Calculated properties

transition-state theory on optB88-vdW//r2SCAN+rVV10 gives the reaction Ru(EtCp)2 → Ru(EtCp)* + EtCp* (Ru(EtCp)2 = bis(ethylcyclopentadienyl)ruthenium) at a full inhibitor layer of (dimethylamino)trimethylsilane (bound by SiMe3(NMe2) → SiC5H14N* + ½ H2; 1.9 per nm²) on clean Cu(110) (1.08 nm² cell, gas at 10 Pa) (remark: not checked against measurements; a surface atom is drawn up, over an unknown barrier; from a constrained structure, not a true saddle; the inhibitors move aside, over an unknown barrier; with estimated vibrations) a base-10 logarithm of the unimolecular rate constant from the adsorbed state in s⁻¹ at 250 °C of -21.4.